Within r2SCAN+U, CuNiV₄O₁₂ (space group C2, no. 5) (T = 300 K) is found to have a phonon frequency at which cumulative κ_lat reaches 50% of the total of 55 1/cm and a phonon frequency at which cumulative κ_lat reaches 90% of the total of 327 1/cm. Within r2SCAN meta-GGA, half-Heusler ErAuSn (T = 600 K) is found to have a phonon frequency at which cumulative κ_lat reaches 50% of the total of 45 1/cm and a phonon frequency at which cumulative κ_lat reaches 90% of the total of 114 1/cm. Mg₂GaSbO₆ (space group R3, no. 146) (T = 300 K) was studied in r2SCAN meta-GGA, where its phonon frequency at which cumulative κ_lat reaches 50% of the total equals 80 1/cm and its phonon frequency at which cumulative κ_lat reaches 90% of the total equals 157 1/cm. CaCuAs (space group P63/mmc) (at 300 K) was studied in r2SCAN meta-GGA, where its phonon frequency at which cumulative κ_lat reaches 50% of the total equals 72 1/cm and its phonon frequency at which cumulative κ_lat reaches 90% of the total equals 137 1/cm. Within r2SCAN+U, Ni2CoTeO6 (space group R3) (at 600 K) is found to have a phonon frequency at which cumulative κ_lat reaches 50% of the total of 71 1/cm and a phonon frequency at which cumulative κ_lat reaches 90% of the total of 152 1/cm. Within r2SCAN meta-GGA, Sr₂CaAl₂P₄ (space group C2/m, no. 12) (T = 300 K) is found to have a phonon frequency at which cumulative κ_lat reaches 50% of the total of 65 1/cm and a phonon frequency at which cumulative κ_lat reaches 90% of the total of 203 1/cm. Within r2SCAN meta-GGA, ZrPN₃ (space group C2/c, no. 15) (T = 600 K) is found to have a phonon frequency at which cumulative κ_lat reaches 50% of the total of 81 1/cm and a phonon frequency at which cumulative κ_lat reaches 90% of the total of 478 1/cm. Within r2SCAN+U, Cr(PO4)F (space group C2/c) (at 600 K) is found to have a phonon frequency at which cumulative κ_lat reaches 50% of the total of 96 1/cm and a phonon frequency at which cumulative κ_lat reaches 90% of the total of 342 1/cm. Within r2SCAN meta-GGA, Cu₂BS₃ (space group Cc, no. 9) (T = 600 K) is found to have a phonon frequency at which cumulative κ_lat reaches 50% of the total of 52 1/cm and a phonon frequency at which cumulative κ_lat reaches 90% of the total of 81 1/cm. Within r2SCAN+U, Ag₄Ni₃Sb₂O₁₀ (space group C2/m, no. 12) (T = 600 K) is found to have a phonon frequency at which cumulative κ_lat reaches 50% of the total of 48 1/cm and a phonon frequency at which cumulative κ_lat reaches 90% of the total of 198 1/cm. Co₂₁Ga₂B₆ (space group Fm3̄m, no. 225) (T = 600 K) was studied in r2SCAN meta-GGA, where its phonon frequency at which cumulative κ_lat reaches 50% of the total equals 71 1/cm and its phonon frequency at which cumulative κ_lat reaches 90% of the total equals 204 1/cm. Within r2SCAN meta-GGA, TlMnAs3S6 (space group P31c) (at 300 K) is found to have a phonon frequency at which cumulative κ_lat reaches 50% of the total of 55 1/cm and a phonon frequency at which cumulative κ_lat reaches 90% of the total of 283 1/cm. Within r2SCAN meta-GGA, SrMg2S3 (space group P-3m1) (at 300 K) is found to have a phonon frequency at which cumulative κ_lat reaches 50% of the total of 91 1/cm and a phonon frequency at which cumulative κ_lat reaches 90% of the total of 221 1/cm. Within r2SCAN+rVV10, ordered HfSe₀.₅S₁.₅ (space group P3̄m1, no. 164) (T = 300 K) is found to have a phonon frequency at which cumulative κ_lat reaches 50% of the total of 33 1/cm and a phonon frequency at which cumulative κ_lat reaches 90% of the total of 102 1/cm. Within r2SCAN meta-GGA, BeIn₂S₄ (space group I4̄2m, no. 121) (T = 600 K) is found to have a phonon frequency at which cumulative κ_lat reaches 50% of the total of 34 1/cm and a phonon frequency at which cumulative κ_lat reaches 90% of the total of 74 1/cm. Within r2SCAN+U, LiFeP₂O₇ (space group P2₁, no. 4) (T = 600 K) is found to have a phonon frequency at which cumulative κ_lat reaches 50% of the total of 60 1/cm and a phonon frequency at which cumulative κ_lat reaches 90% of the total of 183 1/cm. FeSc(AsO₄)₂ (space group I4̄m2, no. 119) (T = 600 K) was studied in r2SCAN+U, where its phonon frequency at which cumulative κ_lat reaches 50% of the total equals 99 1/cm and its phonon frequency at which cumulative κ_lat reaches 90% of the total equals 356 1/cm. ErSF (space group P4/nmm, no. 129) (T = 300 K) was studied in r2SCAN meta-GGA, where its phonon frequency at which cumulative κ_lat reaches 50% of the total equals 67 1/cm and its phonon frequency at which cumulative κ_lat reaches 90% of the total equals 230 1/cm. Within r2SCAN+U+rVV10, VMoO₅ (space group P4/n, no. 85) (T = 300 K) is found to have a phonon frequency at which cumulative κ_lat reaches 50% of the total of 62 1/cm and a phonon frequency at which cumulative κ_lat reaches 90% of the total of 241 1/cm. La₂Se₃ (space group Pnma, no. 62) (T = 600 K) was studied in r2SCAN+rVV10, where its phonon frequency at which cumulative κ_lat reaches 50% of the total equals 51 1/cm and its phonon frequency at which cumulative κ_lat reaches 90% of the total equals 118 1/cm. Within r2SCAN meta-GGA, Cr₂Se₃ (space group P3̄1c, no. 163) (T = 300 K) is found to have a phonon frequency at which cumulative κ_lat reaches 50% of the total of 56 1/cm and a phonon frequency at which cumulative κ_lat reaches 90% of the total of 106 1/cm. Within r2SCAN meta-GGA, delta-Pd₂Al₃ (space group P3̄m1, no. 164) (T = 300 K) is found to have a phonon frequency at which cumulative κ_lat reaches 50% of the total of 59 1/cm and a phonon frequency at which cumulative κ_lat reaches 90% of the total of 116 1/cm. Within r2SCAN meta-GGA, arsenopyrite-type RuSbS (T = 300 K) is found to have a phonon frequency at which cumulative κ_lat reaches 50% of the total of 66 1/cm and a phonon frequency at which cumulative κ_lat reaches 90% of the total of 129 1/cm. NiSi(BO₃)₂ (space group R3̄, no. 148) (T = 600 K) was studied in r2SCAN+U, where its phonon frequency at which cumulative κ_lat reaches 50% of the total equals 133 1/cm and its phonon frequency at which cumulative κ_lat reaches 90% of the total equals 389 1/cm. Within r2SCAN+U, FeO (space group C2/c, no. 15) (T = 300 K) is found to have a phonon frequency at which cumulative κ_lat reaches 50% of the total of 94 1/cm and a phonon frequency at which cumulative κ_lat reaches 90% of the total of 225 1/cm. Within r2SCAN+rVV10, Ba₃Al₂S₆ (space group C2/c, no. 15) (T = 300 K) is found to have a phonon frequency at which cumulative κ_lat reaches 50% of the total of 32 1/cm and a phonon frequency at which cumulative κ_lat reaches 90% of the total of 98 1/cm. Within r2SCAN+rVV10, ordered Sn₀.₇₅Ge₀.₂₅S (space group Pm, no. 6) (T = 600 K) is found to have a phonon frequency at which cumulative κ_lat reaches 50% of the total of 42 1/cm and a phonon frequency at which cumulative κ_lat reaches 90% of the total of 108 1/cm. Within r2SCAN meta-GGA, Cu₂Mg₇O₉ (space group P1̄, no. 2) (T = 300 K) is found to have a phonon frequency at which cumulative κ_lat reaches 50% of the total of 99 1/cm and a phonon frequency at which cumulative κ_lat reaches 90% of the total of 326 1/cm. Within r2SCAN meta-GGA, Ba₄HfO₆ (space group R3̄c, no. 167) (T = 300 K) is found to have a phonon frequency at which cumulative κ_lat reaches 50% of the total of 45 1/cm and a phonon frequency at which cumulative κ_lat reaches 90% of the total of 187 1/cm. Hf₂Pd₂GaSb (space group I4̄2d, no. 122) (T = 300 K) was studied in r2SCAN meta-GGA, where its phonon frequency at which cumulative κ_lat reaches 50% of the total equals 46 1/cm and its phonon frequency at which cumulative κ_lat reaches 90% of the total equals 112 1/cm. La2TiVO6 (space group P21/c) (at 300 K) was studied in r2SCAN+U, where its phonon frequency at which cumulative κ_lat reaches 50% of the total equals 52 1/cm and its phonon frequency at which cumulative κ_lat reaches 90% of the total equals 180 1/cm. Within r2SCAN meta-GGA, B₄TeO₈ (space group C2/c, no. 15) (T = 600 K) is found to have a phonon frequency at which cumulative κ_lat reaches 50% of the total of 107 1/cm and a phonon frequency at which cumulative κ_lat reaches 90% of the total of 486 1/cm.